Formula & Case & Functional & Remark & Electronic reaction energy [eV] & Reaction free energy with each gas at 1 bar (200 °C) [eV] & Reaction free energy with each gas at 1 bar (300 °C) [eV] & Reaction free energy with each gas at 1 bar (400 °C) [eV] \\
\hline
reaction Ta(N(CH3)2)5(g) + (CH3)3CNH2(g) → TaN(s) + CH3C(CH2)CH3(g) + 5/2 C2H2(g) + 5 HCN(g) + 23/2 H2(g) & - & optB88-vdW//rev-vdW-DF2 & this method missed its lab check, putting depositions too far uphill & 17.30 & 2.20 & -0.31 & -2.84 \\
the reaction 13/6 [AlCl3]2(g) + ZrI4(g) + 13/2 H2(g) → ZrAl3(s) + 4/3 AlI3(g) + 13 HCl(g) & - & RPBE//rev-vdW-DF2 & this method missed its lab check, putting depositions too far uphill & 14.08 & 10.71 & 10.02 & 9.34 \\
reaction 2 Ni(PF3)4(g) + 3/2 [AlCl3]2(g) + 9/2 H2(g) → Ni2Al3(s) + 8 PF3(g) + 9 HCl(g) & - & r2SCAN+rVV10//rev-vdW-DF2 & this method missed its lab check, putting depositions too far uphill & 13.67 & 6.42 & 5.02 & 3.66 \\
reaction of one gaseous WCl$_6$ with 2 gaseous NH$_3$ to give solid tungsten plus one gaseous N$_2$ and 6 gaseous HCl & - & RPBE//rev-vdW-DF2 & this method missed its lab check, putting depositions too far uphill & 2.36 & -0.92 & -1.47 & -2.03 \\
reaction MoO2(acac)2(g) + 4/3 BH3(g) → Mo(s) + 4/3 BH2OC(CH3)(CHC(CH3)(O))(g) + 10/3 CO(g) + 3 H2(g) & acac: acetylacetonate & RPBE//rev-vdW-DF2 & this method missed its lab check, putting depositions too far uphill & 2.99 & -1.21 & -1.95 & -2.69 \\
reaction Ir(hfac)(CO)2(g) + 4 H2O(g) → Ir(s) + CF3CHO(g) + 2 CO2(g) + 3 CO(g) + 5/2 H2(g) + 3 HF(g) & hfac: hexafluoroacetylacetonate & optB88-vdW//rev-vdW-DF2 & this method missed its lab check, putting depositions too far uphill & 2.71 & -2.56 & -3.49 & -4.42 \\
the reaction Ni(EtCp)2(g) + 5/3 (CH3)2NNH2(g) → Ni(s) + 7 C2H4(g) + 10/3 HCN(g) & - & r2SCAN+rVV10//rev-vdW-DF2 & this method missed its lab check, putting depositions too far uphill & 7.39 & 0.66 & -0.59 & -1.82 \\
reaction Cu(P(CH3)3)(acac)(g) + 7/4 O2(g) → Cu(s) + CH3C(O)CHCO(g) + P(CH3)3(g) + CO2(g) + 3/2 H2O(g) & acac: acetylacetonate & RPBE//rev-vdW-DF2 & this method missed its lab check, putting depositions too far uphill & -5.89 & -7.24 & -7.50 & -7.76 \\
reaction TiI4(g) + 3/2 Si3H8(g) → TiSi2(s) + SiI4(g) + 3 H2(g) + 3/2 SiH4(g) & - & r2SCAN+rVV10//rev-vdW-DF2 & this method missed its lab check, putting depositions too far uphill & -0.30 & -1.64 & -1.88 & -2.12 \\
5 Ti(C$_6$H$_6$)$_2$ + 3 SiCl$_4$ + 6 H$_2$ → Ti$_5$Si$_3$ + 10 C$_6$H$_6$ + 12 HCl (Ti$_5$Si$_3$ solid, all other species gaseous) & - & rev-vdW-DF2 & this method missed its lab check, putting depositions too far uphill & 3.23 & -2.35 & -3.54 & -4.70 \\
the reaction Co(iPr-amd)2(g) + 7/18 (CH3)2NNH2(g) → Co(s) + 17/9 HiPr-amd(g) + 7/18 CH3NCH2(g) + 5/18 CH3CN(g) + 1/3 HCN(g) & HiPr-amd: N,N'-diisopropylacetamidine, iPr-amd: N,N'-diisopropylacetamidinate & RPBE//rev-vdW-DF2 & this method missed its lab check, putting depositions too far uphill & -1.05 & -2.50 & -2.79 & -3.07 \\
reaction Hf(CH3O)(MeCp)2(CH3)(g) + SiH3N(CH3)2(g) → HfSi(s) + 2 cyclo[C(CH2)CHCHCHCH](g) + CH3NCH2(g) + HCHO(g) + 3 H2(g) + CH4(g) & - & optB88-vdW//rev-vdW-DF2 & this method missed its lab check, putting depositions too far uphill & 6.60 & 2.06 & 1.26 & 0.46 \\